Q: What does r²SCAN+rVV10 give for CF on the (101) face of low-cristobalite SiO₂ bearing 4.9 single silanol groups per nm² (coverage 0.61 per nm², intact) (remark: this method missed its lab check; at best metastable, as a reacted form is lower in r2SCAN+rVV10)?
A: The adsorption energy (negative if bound) is -0.42 eV.